At the r²SCAN+rVV10 level, a surface Ti atom (bonded to 5 O and Cl; 2.5 Å below the surface's top heavy atom; one of 7 alike) of chlorinated rutile TiO2(110), with 2.6 terminal Cl and 2.6 bridging Cl per nm² shows a shortest Ti–O bond length of 1.82 Å, a largest bond length d(Ti–O) of 2.00 Å and an interatomic distance between bonded Ti and Cl atoms of 2.40 Å.